Simulation summary

AuBe5-type HfNi5 was studied in DFT (r2SCAN), where its enthalpy of formation equals -0.32 eV per atom.
NH4IO3 (space group R3) was studied in r2SCAN+D4, where its cell volume per atom equals 10.3 Å³ per atom.